Computed values

Crystal; Symmetry; Case; Theory; Remark; Result; observed
La₈P₂SSeTe₄; C2/m; -; PET-OMat-S (machine-learned potential); -; "modulus of rigidity (Hill average) 30.25 GPa; E_Hill 77.77 GPa; Hill-averaged Poisson ratio 0.286; longitudinal sound speed in the polycrystalline material 4.064 km/s; transverse wave speed c_T in a polycrystalline solid 2.227 km/s; Debye characteristic temperature from elastic data 236.5 K"; -
cinnabar-type HgTe; -; uniaxial [0001] strain of -1.2%; HSE03; -; "strong-absorption edge at α = 10 × 10⁴ cm⁻¹ 2.111 eV; optical reflectance for 589 nm light 45.29 %; n(589 nm) 5.077; optical extinction coefficient at a wavelength of 589 nm 0.434; n(193 nm) 1.128; optical extinction coefficient at a wavelength of 193 nm 1.658"; unstrained HgTe (F-43m): refractive index 3.7
BePbSTe; I4̄m2; -; r2SCAN; doubtful; effective mass of electrons 0.32 m_0; -
Be₂F₃I; Cm; under uniaxial strain of +1.5% in the [010] direction, other dimensions fixed; r²SCAN+D3(BJ); -; calculated bandgap 5.48 eV; -